Computed values

compound, space group, system, theory, remark, result
Pd₂NiF₈ (palladium nickel fluoride), "C2/m, monoclinic", -, hybrid DFT (HSE06), not the ground state, average DOS within approximately ±0.4 eV of the Fermi level 0.137 states/eV per atom; spin polarization near the Fermi level 9.00 %; largest single-site spin moment (m_max) 1.759 μB
Ti₂CF₂ MXene, -, "free-standing 2D crystal, 2L", HSE06+D3(BJ), -, vacuum work function 4.54 eV
(110) Zr₅C₂N₃ surface, "I4/mmm, tetragonal", film 9.2 angstroms in thickness, hybrid DFT (HSE06), -, calculated VBM–CBM gap 0.00 eV
Zn3Al2Sn3N8, Pm, "neutral Al vacancy (site 2 of 2), 32-atom cell", DFT (PBEsol), -, average DOS within approximately ±0.4 eV of the Fermi level 0.255 states/eV per atom
Sc4CoPd2Zn, R-3m, "neutral O interstitial, 32-atom cell", DFT (r2SCAN), -, max. displacement of host atoms 0.487 Å
tusionite (MnB₂SnO₆), -, "neutral Sn antisite on the Mn site (SnMn), 40-atom supercell", DFT (r2SCAN), -, average outward displacement of the defect's nearest neighbors 0.141 Å; max. displacement of host atoms 0.157 Å
Nb-Mo-Pt-Al compound Nb₃Mo₃PtAl, "R3, rhombohedral", "Zn dopant on an Al site (ZnAl), 1-in-4 replacement", BEEF-vdW, -, average DOS within approximately ±0.4 eV of the Fermi level 1.073 states/eV per atom
BaNbO₃ (barium niobium oxide), "P6₃/mmc, hexagonal", "Sb dopant on a Nb site (SbNb), 1-in-8 replacement", hybrid DFT (HSE06), doubtful: it includes the strain energy of another functional's geometry, ΔE_sub 4.54 eV
BaAgCuS2, Cmme, -, MACE-MPA-0 (machine-learned potential), -, bulk modulus B 48 GPa
Rh-Pt compound Rh₂Pt, "P3̄m1, trigonal", "neutral Pt vacancy (VPt), 27-atom supercell", DFT (r2SCAN), -, average outward displacement of the defect's nearest neighbors -0.062 Å; max. displacement of host atoms 0.084 Å
Ga₆AlN₇ (gallium aluminum nitride), "Cm, monoclinic", "neutral Ga vacancy (VGa) (site 1 of 6), 28-atom supercell", DFT (r2SCAN), -, net spin magnetization integrated over the cell 3 μB; largest single-site spin moment (m_max) 0.603 μB
ordered Cs₀.₆Rb₀.₄I, -, "(100)-cut slab, approximately 8 Å thick, {211} in cubic notation", DFT (r2SCAN), -, ionization potential 4.91 eV